Ti<sub>2</sub>CN (space group No. 166), Se at the N position, 14.3% Se by r2SCAN meta-GGA -> lattice parameter a 3.077 angstrom, c lattice constant 15.14 angstrom, average distance from the dopant site to its 6 nearest neighbors 2.392 angstrom, volume change per atom 5.611 %
magnesium indium hafnium oxide MgIn<sub>2</sub>HfO<sub>6</sub> (space group No. 164) by r2SCAN meta-GGA -> lattice parameter a 3.481 angstrom, c lattice constant 12.07 angstrom, crystal density 6.926 g/cc, mean nearest-neighbour (NN) spacing 2.089 angstrom, closest atom–atom distance 1.994 angstrom